- zinc substituting for aluminum near the interface of amorphous Al₂O₃ on amorphous InGaZn₄O₇, 0.9 Å from interface 2 in a-Al₂O₃, coordinated by 5 O: r²SCAN (remark: one site in one model; shallow levels aren't counted) equilibrium charge state over the entire bandgap of amorphous InGaZn₄O₇ -1 e